1. AgCuPO$_4$ (I-4, tetragonal): r2SCAN formation energy -1.47 eV per atom